DFT results

V_O near the a-HfO2/a-InGa3Zn2O8 interface, mixed Hf/Zn coordination (3 Hf, 1 Zn), 2.0 Å inside a-HfO2 from interface 1, E_F at the top of the a-InGa3Zn2O8 valence band, μ set by molecular O2 / HSE (remark: one site in one model; includes a wider rearrangement of the stack; a lower structure may be missing; not checked against measurements) / formation energy (charge +2): -3.66 eV
CH2C(O)CHC(C)O adsorbed on Mo(111) / r2SCAN+rVV10//rev-vdW-DF2 (remark: the same calculation in rev-vdW-DF2 missed its lab check) / formation energy (against CH4(g), H2O(g) and H2(g)): 3.49 eV
CCHC(O)CHCC on Rh(211) / RPBE//rev-vdW-DF2 (remark: the same calculation in rev-vdW-DF2 missed its lab check) / formation energy (against CH4(g), H2O(g) and H2(g)): 9.00 eV
Ti(N(CH3)2)Cp adsorbed on Si-terminated C54-TiSi2(111) / r2SCAN+rVV10//rev-vdW-DF2 (remark: the same calculation in rev-vdW-DF2 missed its lab check) / formation energy (against Ti(s), CH4(g), NH3(g) and H2(g)): 5.35 eV
Al(CH3CH(CH2)CH3)Cp adsorbed on Al-terminated γ-TiAl(110) / rev-vdW-DF2 (remark: this method missed its lab check) / formation energy (against Al(s), CH4(g) and H2(g)): 7.06 eV
V_O near the a-HfO2/1L-MoS2 interface, a-HfO2, distance to interface 1: 1.1 Å, site coordination: 2 Hf, E_F = E_VBM(ML MoS2), reference: O2 molecule / HSE06+D3(BJ) (remark: one site in one model; the defect moves or rebonds away from this site; a lower structure may be missing; not checked against measurements) / formation energy (charge +2): -0.86 eV
BC/Al3Ti(110) (Al-terminated) / r2SCAN+rVV10//rev-vdW-DF2 (remark: the same calculation in rev-vdW-DF2 missed its lab check) / formation energy (against BH3(g), CH4(g) and H2(g)): 0.95 eV
CH3NC(CH2)NCH3 adsorbed on Si-terminated IrSi(011) (axes b < a < c) / optB88-vdW//rev-vdW-DF2 (remark: the same calculation in rev-vdW-DF2 missed its lab check) / formation energy (against CH4(g), NH3(g) and H2(g)): 3.39 eV
O interstitial in amorphous Ga2O3, site hosting a peroxo group at defect charge 0, each O bound to two Ga (2.07, 2.08 Å for one and 1.92, 1.96 Å for the other), Fermi level at the bottom of the conduction band, with respect to 1/2 O2 / HISS (remark: a learned potential made the glass; not checked against measurements, and a related check on crystals missed; a single hole may be bound too weakly; one site in one model) / formation energy (charge -1): -0.99 eV
adsorbed CH on Si-terminated tetragonal MoSi2(112) / r2SCAN+rVV10//rev-vdW-DF2 (remark: the same calculation in rev-vdW-DF2 missed its lab check; the surface itself rearranges) / formation energy (against CH4(g) and H2(g)): 0.85 eV
self-trapped holes (a peroxide at charge +2) in amorphous In-Ga-Zn oxide (In:Ga:Zn = 1:3:6), on atoms within a few Å of an O site at the top of the valence band, originally bonded to Zn at 1.87 Å, Zn at 1.91 Å, Zn at 1.92 Å, Fermi level at the conduction band minimum, against the perfect film / HISS (remark: a learned potential made the glass; not checked against measurements, and a related check on crystals missed; one site in one model) / formation energy (charge +2): 5.20 eV
CCHCHCHC adsorbed on Si-terminated Mo3Si(110) / optB88-vdW//rev-vdW-DF2 (remark: the same calculation in rev-vdW-DF2 missed its lab check) / formation energy (against CH4(g) and H2(g)): 6.01 eV